{"formula": "Sr2(NO3)(OH)3", "sg": "P-62m", "case": "H-site vacancy (V_H)", "xc": "r²SCAN with HSE06 band edges", "N_unpaired (q = +1)": 0.00, "N_unpaired (q = 0)": 1, "N_unpaired (q = -1)": 0.00}
{"formula": "Ca5Ge2P", "sg": "I4/mcm", "xc": "r²SCAN", "ΔH_f [eV atom⁻¹]": -0.87}
{"formula": "BiBrTe/TiNBr bilayer", "xc": "r²SCAN+rVV10 with HSE06 band edges", "ΔE_c (BiBrTe relative to TiNBr) [eV]": 0.729}
{"formula": "Ba2Ge", "sg": "Pnma", "case": "holes", "xc": "HSE06 with spin–orbit coupling", "Seebeck coefficient S at T = 900 K and doping concentration 1e+18 cm⁻³ [μV K⁻¹]": -23}
{"formula": "orthorhombic-I ZrO2", "sg": "Pbca", "xc": "r²SCAN", "effective mass of the electron polaron [m_0]": 4.2}
{"formula": "Sr3AlSb3", "sg": "Cmce", "xc": "HSE06 with spin–orbit coupling", "intrinsic Seebeck coefficient along the a axis at 600 K [μV K⁻¹]": -5, "Seebeck coefficient S_c of the undoped material at 900 K [μV K⁻¹]": -59}
{"formula": "AuS2Br2", "sg": "P-1", "case": "197Au Mössbauer spectrum", "xc": "r²SCAN+rVV10", "Mössbauer quadrupole splitting of gold [mm/s]": -1.01, "Au-site V_zz [×10²¹ V/m²]": -9.09, "asymmetry parameter η of the Au EFG tensor": 0.53}
{"formula": "Y3Mg3PtCuAg", "sg": "P-6", "xc": "r²SCAN", "Pt-site V_zz [×10²¹ V/m²]": 27.5, "asymmetry parameter η of the Pt EFG tensor": 0.00}
{"formula": "Mo4Rh3Pt2", "sg": "C2/m", "xc": "r²SCAN", "Pt-site V_zz [×10²¹ V/m²]": 1.67, "asymmetry parameter η of the Pt EFG tensor": 1}
{"formula": "Ca2HgCl6", "sg": "C2/m", "xc": "r²SCAN+rVV10", "Hg quadrupolar coupling magnitude [MHz]": 53.0, "Hg NQR frequency ν_NQR (highest line) [MHz]": 26.5}
{"formula": "AuICl2", "sg": "Pnma", "xc": "r²SCAN+rVV10", "Au-site V_zz [×10²¹ V/m²]": -18.3, "asymmetry parameter η of the Au EFG tensor": 0.38, "Au quadrupolar coupling magnitude [MHz]": 242, "Au NQR frequency ν_NQR (highest line) [MHz]": 124}
{"formula": "Ba6Ga2Sb", "sg": "Immm", "xc": "r²SCAN", "avg. Bader charge (Ba) [e]": 0.90, "avg. Bader charge (Ga) [e]": -1.60, "avg. Bader charge (Sb) [e]": -2.01}